Formula  Case  Functional  Remark  Result
Si(001)-(2×1) with all other surface sites capped by H  reaction SiH2Cl2(g) → SiH2Cl* + Cl* (dissociative adsorption; SiH2Cl goes to the P atom and Cl to the Si atom) at the two atoms of one dimer (bare Si and bare P), in-plane supercell area 2.36 nm²  HSE06-D3(BJ)//r2SCAN+rVV10 with a ωB97M-V cluster correction  not checked against measurements  pre-reaction adsorption energy, negative when bound -0.45 eV
α-cristobalite SiO2(101) with 4.9 single silanols per nm²  etch step (*O)3SiCl + HCl(g) → (*O)2SiCl2 + *OH (HCl breaking the Si-O back bond), 1.63 nm² cell  HSE06-D3(BJ)//r2SCAN+rVV10 with a ωB97M-V cluster correction  not checked against measurements  initial-state adsorption energy E_ad (negative for binding) -0.35 eV; relative energy of the product (separated reactants = 0) 0.93 eV
Si(001)-(2×1) with all other surface sites capped by Cl  reaction SiCl2(g) → SiCl2* (addition to dangling bonds; the Si atom bridges the two sites) at the two atoms of one dimer (bare Ge and bare Ge), in-plane supercell area 2.36 nm²  RPBE//r2SCAN+rVV10  not checked against measurements; one of the step's bonds has already formed  pre-reaction adsorption energy, negative when bound -0.45 eV
otherwise H-terminated Ge(110)  reaction Si4H10(g) → Si2H5* + Si2H5* (dissociative adsorption) at two bonded surface atoms (bare Ge and bare Ge), in-plane supercell area 1.36 nm²  r2SCAN+rVV10  not checked against measurements  pre-reaction adsorption energy, negative when bound -0.62 eV; product energy referenced to the separated reactants -2.06 eV
α-AlF₃(01-12) with a single AlF₃ ad-unit  ligand transfer F* + AlCl(CH3)2 → CH3* + AlFCl(CH3), which hands CH3 to the added Al atom (originally bonded to 5 F), 1.92 nm² slab cell  r2SCAN+rVV10  not checked against measurements  binding energy of the reactant on the surface before reaction (negative if bound) -2.27 eV; energy of the separated products relative to the separated reactants -0.15 eV; E(adsorbed products) − E(separated reactants) -0.47 eV; energy of the desorbed gaseous product relative to its adsorbed state 0.33 eV
clean Si(001)-2×1, strained by −3.0% in its plane  reaction SiH4(g) → SiH3* + H* (dissociative adsorption) at the two atoms of one dimer (bare Si and bare Si), 2.22 nm² cell  HSE06-D3(BJ)//r2SCAN+rVV10  not checked against measurements  pre-reaction adsorption energy, negative when bound -0.53 eV; product energy referenced to the separated reactants -2.29 eV
4H-SiC(0001) that is otherwise covered with H  reaction C2H2(g) → C2H2* (addition to dangling bonds; one C atom bonds to the bare site) at a bare Si atom, co-adsorbed H on an adjacent Si, slab supercell with 0.98 nm² surface area per side  RPBE//r2SCAN+rVV10  not checked against measurements  pre-reaction adsorption energy, negative when bound 0.08 eV; product energy referenced to the separated reactants -0.59 eV
bare (0001) face of alpha-phase Al₂O₃  ligand transfer O* + SiF4 → O-SiF3* + F*, which hands F to a top Al atom (originally bonded to 3 O), 1.37 nm² slab cell  ωB97M-V//r2SCAN+rVV10  not checked against measurements  binding energy of the reactant on the surface before reaction (negative if bound) -2.25 eV; energy of reaction, separated reactants to product -3.26 eV
ZnF₂ (110)  ligand transfer F* + SiHCl(CH3)2 → Cl* + SiHF(CH3)2, which hands Cl to a top Zn atom (originally bonded to 5 F), 1.65 nm² slab cell  RPBE//r2SCAN+rVV10  not checked against measurements  binding energy of the reactant on the surface before reaction (negative if bound) -0.03 eV; energy of the separated products relative to the separated reactants -0.28 eV; E(adsorbed products) − E(separated reactants) 0.19 eV; energy of the desorbed gaseous product relative to its adsorbed state -0.47 eV; net reaction energy including product desorption, relative to the separated reactants, for the lowest-energy surface form found -0.42 eV
non-crystalline Si₂N₂O with functional groups at areal densities of 1.7 nm⁻² (NH₂), 3.4 nm⁻² (OH) and 3.4 nm⁻² (NH)  etch step (*NH)2(*O)Si(OH) + HF(g) → (*NH)2SiF(OH) + *OH (HF breaking the Si-O back bond, with a neighbouring group of the surface as the proton's relay), Si site, starting coordination 2 O (1.62, 1.66 Å) + 2 N (1.70, 1.73 Å), rupture of the 1.66 Å bond, lateral cell area 1.18 nm²  RPBE//r2SCAN+rVV10  not checked against measurements; one patch of a glass that a learned potential made; one site of one small amorphous model; the surface is metastable, as it has a lower form  initial-state adsorption energy E_ad (negative for binding) -0.24 eV; reaction energy E_rxn of product formation at the best site located, referenced to infinitely separated reactants -0.52 eV
clean GaAs (110) facet  reaction PH3(g) → PH2* + H* (dissociative adsorption; PH2 goes to the Ga atom and H to the As atom) at two bonded surface atoms (bare Ga and bare As), in-plane supercell area 1.35 nm²  RPBE//r2SCAN+rVV10  not checked against measurements  pre-reaction adsorption energy, negative when bound -0.18 eV; product energy referenced to the separated reactants 0.05 eV
fluorine-terminated m-ZrO₂(-111) with a F surface density of 18.0 nm⁻²  ligand transfer F* + HBr → Br* + HF, which hands Br to a top Zr atom (originally bonded to 5 F and 3 O), 1.33 nm² slab cell  HSE06-D3(BJ)//r2SCAN+rVV10  not checked against measurements; the starting site has a lower form; the surface is metastable, as it has a lower form  binding energy of the reactant on the surface before reaction (negative if bound) -0.40 eV
wurtzite ZnO(0001) with a bridging hydroxyl coverage of 5.6 OH/nm²  reaction O-ZnEt* + OH → O-Zn(OH)* + Et (ligand's substitution by a radical; following O-H* + ZnEt2 → O-ZnEt* + C2H6; the grafted Zn is bonded to one O and one OH of the surface), in-plane supercell area 1.08 nm²  RPBE//r2SCAN+rVV10  not checked against measurements; the polar slab has an unscreened field; the surface has already gained unpaired spins  pre-reaction adsorption energy, negative when bound -1.83 eV
amorphous HfO2 with 6.7 OH per nm²  reaction O-H* + ZrCp(NMe2)3 → O-Zr(C5H5)(NMe2)2* + HNMe2 (first ligand exchange), 1.19 nm² cell  HSE06-D3(BJ)//r2SCAN+rVV10  not checked against measurements; one patch of a glass that a learned potential made  pre-reaction adsorption energy, negative when bound -1.65 eV; best-site reaction energy including product desorption, from separated reactants to separated products (best of the sites found) -2.11 eV
clean AlN(000-1)-2×2 with Al adatoms  reaction H2(g) → H* + H* (dissociative adsorption; H goes to the Al adatom and H to the N rest atom) at an adatom and the nearest rest atom (bare Al and bare N), 1.00 nm² cell  ωB97M-V//r2SCAN+rVV10  not checked against measurements  pre-reaction adsorption energy, negative when bound -0.22 eV; product energy referenced to the separated reactants -2.71 eV
hydroxylated anatase TiO₂(001) surface with a terminal OH density of 4.7 nm⁻²  reaction O-H* + Ti(OiPr)4 → O-Ti(OiPr)3* + iPrOH (first ligand exchange), in-plane supercell area 1.28 nm²  rev-vdW-DF2//r2SCAN+rVV10  not checked against measurements  pre-reaction adsorption energy, negative when bound -1.41 eV; reaction energy with both reactants and products at infinite separation -0.50 eV; best-site reaction energy including product desorption, from separated reactants to separated products (best of the sites found) -1.05 eV; reaction energy excluding product desorption (separated reactants to adsorbed products) -1.25 eV; energy needed to release the adsorbed product into the gas phase 0.75 eV
β-Si₃N₄(0001) substrate with reactive-site densities of 6.0 NH₂/nm² and 6.0 NH/nm²  reaction N-H* + BCl3 → N-BCl2* + HCl (first ligand exchange), in-plane supercell area 1.50 nm²  rev-vdW-DF2//r2SCAN+rVV10  not checked against measurements  pre-reaction adsorption energy, negative when bound -1.53 eV; reaction energy with both reactants and products at infinite separation -0.74 eV; reaction energy excluding product desorption (separated reactants to adsorbed products) -0.88 eV; energy needed to release the adsorbed product into the gas phase 0.14 eV
clean InN(10-10)  reaction Al(CH3)3(g) → Al(CH3)2* + CH3* (dissociative adsorption; Al(CH3)2 goes to the N atom and CH3 to the In atom) at two bonded surface atoms (bare In and bare N), 1.61 nm² cell  rev-vdW-DF2//r2SCAN+rVV10  not checked against measurements  pre-reaction adsorption energy, negative when bound -2.05 eV; product energy referenced to the separated reactants -2.60 eV
clean (110) GaP  reaction PH3(g) → PH2* + H* (dissociative adsorption; PH2 goes to the Ga atom and H to the P atom) at two bonded surface atoms (bare Ga and bare P), A_cell = 1.25 nm²  rev-vdW-DF2//r2SCAN+rVV10  not checked against measurements  reactant E_ad (negative for exothermic adsorption) -0.77 eV; final-state energy referenced to the separated reactants -0.76 eV
clean GaN(11-20)  reaction SiH4(g) → SiH3* + H* (dissociative adsorption; SiH3 goes to the N atom and H to the Ga atom) at two bonded surface atoms (bare Ga and bare N), 1.14 nm² cell  r2SCAN+rVV10  not checked against measurements  pre-reaction adsorption energy, negative when bound -0.70 eV; product energy referenced to the separated reactants -1.91 eV
TiN(100) clean surface  reaction SiMe3Cl → SiMe3* + Cl* (dissociative adsorption), in-plane supercell area 1.16 nm²  RPBE//r2SCAN+rVV10  not checked against measurements; its electronic state is in doubt  pre-reaction adsorption energy, negative when bound 0.37 eV